First-principles data

CaLaY2S4 (P2/m) by r2SCAN → ħω_p (intraband, unscreened) 4.66 eV, lowest principal unscreened plasma frequency 4.44 eV, lowest volume plasmon energy Ep 2.64 eV, width of the transparent window on the high-energy side of the plasmon 0.00 eV, Q_LSP (−ε′/ε″) at 633 nm 1.5, αs (opaque sample) 37 %
LaMgAg2 (Fm-3m) by r2SCAN → ħω_p (intraband, unscreened) 4.79 eV, lowest volume plasmon energy Ep 10.81 eV, Q_LSP (−ε′/ε″) at 633 nm 0.55, αs (opaque sample) 39 %, luminous transmittance of a 10 nm thick film 37 %, ⟨ε2^inter⟩ (800–2500 nm) 24
BiMn2PtO8 (Cmmm) by r²SCAN+U → ħω_p (intraband, unscreened) 2.03 eV, lowest principal unscreened plasma frequency 1.53 eV, lowest volume plasmon energy Ep 0.84 eV, width of the transparent window on the high-energy side of the plasmon 0.00 eV, αs (opaque sample) 72 %, luminous transmittance of a 10 nm thick film 64 %
Y4NiGe8 (Pmm2) by r2SCAN → ħω_p (intraband, unscreened) 4.21 eV, lowest principal unscreened plasma frequency 1.90 eV, lowest volume plasmon energy Ep 15.74 eV, αs (opaque sample) 43 %, luminous transmittance of a 10 nm thick film 27 %, spectral width of the hyperbolic regime 0.00 eV
SrLaAu3 (Cmcm) by r2SCAN → ħω_p (intraband, unscreened) 3.55 eV, lowest principal unscreened plasma frequency 2.33 eV, lowest volume plasmon energy Ep 11.45 eV, Q_LSP (−ε′/ε″) at 633 nm 0.47, αs (opaque sample) 43 %, luminous transmittance of a 10 nm thick film 40 %
VRhIr2 (Amm2) by r2SCAN → ħω_p (intraband, unscreened) 4.80 eV, lowest principal unscreened plasma frequency 4.51 eV, αs (opaque sample) 34 %, luminous transmittance of a 10 nm thick film 6 %, spectral width of the hyperbolic regime 0.00 eV, ⟨ε2^inter⟩ (800–2500 nm) 45
Y2MgIr2 (C2/c) by r2SCAN → ħω_p (intraband, unscreened) 2.28 eV, lowest principal unscreened plasma frequency 2.14 eV, lowest volume plasmon energy Ep 12.68 eV, αs (opaque sample) 47 %, luminous transmittance of a 10 nm thick film 26 %, spectral width of the hyperbolic regime 0.00 eV
TaNbGaB (P-3m1) by r2SCAN → ħω_p (intraband, unscreened) 3.58 eV, lowest volume plasmon energy Ep 20.03 eV, αs (opaque sample) 49 %, luminous transmittance of a 10 nm thick film 26 %, spectral width of the hyperbolic regime 0.00 eV, ⟨ε2^inter⟩ (800–2500 nm) 26